Computed values

We ran ωB97M-V/SMD//B3LYP-D4 with no outer waters and a literature proton hydration energy on the loss of H⁺ from [Sn(OH)3(H2O)3]⁺ to give [Sn(OH)4(H2O)2] in water (remark: this method missed its lab check; the method's mean absolute error on like measurements is 4.1 log units) and found that its dissociation constant (pKa, 25 °C) is -1.3 and its standard reaction Gibbs energy at 25 °C is -7.2 kJ mol⁻¹.

When the gas-phase reaction PH2(vinyl) → PH + C2H4 is calculated with ωB97M(2)//PBE0-D3(BJ) (remark: not checked against measurements; the products need a change of spin), the ΔH^‡(298 K), single step is 225.9 kJ mol⁻¹.

We ran HSE06 on r2SCAN+rVV10 geometries on cerium-doped Hf0.5Zr0.5O2, antipolar orthorhombic phase (Pbca), dopant concentration 6.25% of cation sites (clamped to the polar phase's (111) plane at +3% biaxial strain, in its own lowest orientation, one quasi-random Hf15Zr15Ce2O64 cell) (remark: not checked against measurements) and found that its highest occupied electronic level measured from that of the polar Pca2_1 film, with energies lined up at the anions is -0.03 eV and its conduction-band offset relative to the polar Pca21 film (anion-aligned) is -0.10 eV.

We ran non-spin-polarized r2SCAN+rVV10//rev-vdW-DF2 in VASP on the surface reaction Al(C2H5)3Cl(a) → Al(C2H5)3(a) + Cl(a) over IrAl(110) (remark: the same calculation in rev-vdW-DF2 missed its lab check; these minima needn't be the lowest) and found that its forward barrier height from the neighboring reactant-side minimum to the saddle point is 0.184 eV and its reverse barrier from the local minimum just after the transition state is 0.018 eV.